When BeMg3S4 in P-43m is calculated with PET-MAD-S 1.6 (machine-learned potential), the formation energy is -1.5 eV/atom.
We ran r²SCAN on InSb3STe5 in Cm (remark: doubtful: it includes the strain energy of another functional's geometry) and found that its formation energy is -0.2 eV/atom.
When tetragonal Cu5GaZn4 in #123 is calculated with PET-OMAD-S (machine-learned potential), the formation energy is -0.1 eV/atom.
When monoclinic AlInTe2 in #8 is calculated with DFT-LDA (remark: doubtful: it includes the strain energy of another functional's geometry), the formation energy is -0.3 eV/atom.